Simulation summary

When HfTi2O6 (C2/m) is calculated with HSE06, the computed least direct gap is 4.89 eV.

We ran r2SCAN on a (100)-oriented Mg₆Pt surface (Cmcm) and found that its surface energy is 0.9 J/m2.

When interstitial He in Hf2ZrSnN (Cmcm) is calculated with r2SCAN (remark: in a cell of 20 atoms), the binding energy of one added He atom is -3.03 eV and the volume that one added He atom takes up is 6.4 Å³.

We ran LDA on the (102) surface of FeIn3 (P42/mnm) (no spin) and found that its work function is 4.5 eV.

We ran PBEsol on In₇ZrV₈O₃₂ (C2/m) and found that its largest atomic moment is 0.14 μB, its magnetisation is 0.02 T, its size of the spin polarisation at Fermi level is 54 % and its lead of parallel spins over the best other order is 7 meV per magnetic atom.

We ran DD-RSH-CAM with spin-orbit coupling on Sr2Zn2As3 (C2/m) and found that its computed excess of the least direct gap over the band gap by DD-RSH-CAM is 0.07 eV.

When Ta₅Rh (Cmmm) is calculated with r2SCAN, the bulk modulus is 221 GPa.

We ran r2SCAN on a neutral missing Te atom (V_{Te}) in Cu₂HgSnTeS₃ (Cm) (Te-rich chemical potentials) and found that its formation energy is 1.0 eV.

We ran r2SCAN on the N interstitial (Nᵢ) in ordered Ge₀.₅Si₀.₅S₂ (I-4) (remark: with the framework broken) and found that its binding energy of one added N atom is -2.09 eV.

When TiSnO₄ (Cmmm) is calculated with a search for surface states (r²SCAN) (remark: the crystal distorts in a learned potential), the computed reach of empty surface states into the gap is 0.03 eV, the computed reach of filled surface states into the gap is 0.00 eV and the computed part of the gap that surface states fill is 0.03 eV.

We ran r2SCAN on Tl₃BiTe (P2₁/m) and found that its formation energy is -0.2 eV/atom.

We ran r2SCAN on a (11-22)-oriented Zr₅ZnSn₃ surface (P6₃/mcm) and found that its work function is 3.9 eV.

We ran r²SCAN+rVV10 on SnS₂ (I-42d) and found that its volume is 27 Å³/atom.

We ran r2SCAN on Pr₆Zn₅ (I4/mmm) and found that its bulk modulus is 49 GPa.

We ran r²SCAN+rVV10 on MgZrO₃ (R-3) and found that its mean surface energy of the equilibrium shape is 1.47 J/m², its share of the equilibrium shape on its main form of face is 40 %, its flatness of the equilibrium shape is 1.4, its elongation of the equilibrium shape is 1, its sphericity of the equilibrium shape is 0.94 and its formation energy of a 5 nm particle is -3.277 eV per atom.

We ran r2SCAN on Nb₂Cu (Fmmm) and found that its magnetic moment is 0.0 μB/atom.